InGaZnO<sub>4</sub> quenched into the amorphous state at 270 K ps⁻¹, O atom (bonded to 2 In and 1 Ga; to 2 In, 1 Ga and 1 Zn without the defect; 3.24 Å from the defect) at an O vacancy (charge +2; the missing O was bonded to 1 In and 3 Zn; nearest metals Zn at 1.9 Å, Zn at 2.1 Å, In at 2.6 Å, Zn at 2.9 Å and Ga at 3.3 Å) | r²SCAN (remark: not checked against measurements; a learned potential made the glass; includes a lasting rearrangement of the glass; without the cell's charged background, about 0.2 eV higher per unit of positive charge; with the core hole its sign may differ) | initial-state O 1s binding-energy shift (relative to its element's mean in the defect-free film) -0.50 eV | initial-state O 1s binding-energy shift (relative to the same atom without the defect) -0.43 eV